Calculated properties

compound  symmetry  case  functional  remark  result
NbPt12Zn3  P4/mmm  Al substituting for Pt (site 1 of 5), 1 in 24  PET-MAD-S 1.6 (machine-learned potential)  -  ΔE_sub 0.08 eV
SrAgBi  #62  (001)-oriented surface, 12.7 Å thick layer  PBEsol  -  average nearest-neighbor distance 3.010 Å; extent of the slab's atomic coordinates along the surface normal 11.51 Å; shortest nearest-neighbor distance 2.842 Å
ordered InSe0.75S0.25  -  neutral selenium vacancy (VSe) (site 3 of 6) in a sheet, 32 atoms/cell  PBEsol+D3  doubtful  EA 4.77 eV
ordered Sn0.25Si0.25Ge0.5  #115  -  r²SCAN  -  length of lattice vector a 4.118 Å; c-axis length 23.43 Å
TaIrSi  #62  silicon-site aluminum (AlSi), substitution level 1/8  r²SCAN+SOC  doubtful: it includes the strain energy of another functional's geometry  ΔE_sub 0.69 eV
CdP2  Pna21  Sn substituting for P (site 2 of 2), 1 in 16  r²SCAN+SOC  -  ΔE_sub 1.42 eV
CsAu2P  #63  (010)-oriented surface, 14.4 Å thick layer  HSE06  -  surface energy 0.15 J/m²
HfRhP  P31m  neutral Rh-on-P antisite (next to 3 Hf and 6 Rh), 27-atom cell  v2-sregTM  -  density of electronic states g(E) within roughly 0.4 eV on either side of the Fermi level 0.560 states/eV per atom